According to DFT (PBEsol), CdZrNi2 in P4/mmm has a frequency of the lowest Γ-point optical mode (negative values denote imaginary frequencies) of 104.5 1/cm, a ρ_ab (phonon-limited, 300 K) of 27.51 μΩ-cm, a c-axis ρ_e-ph at room temperature of 32.77 μΩ-cm, a total EPC strength λ of 0.621 and an electron MFP at room temperature of 4.101 nm. According to DFT (r2SCAN), Cs4H4SeS3 in Cm has a mass density of 3.077 g/cc, a mean nearest-neighbour (NN) spacing of 2.003 Å, a cell parameter a of 9.796 Å, a lattice parameter b of 10.93 Å, a unit-cell parameter c of 7.903 Å and a conventional unit cell angle β of 115.0 °.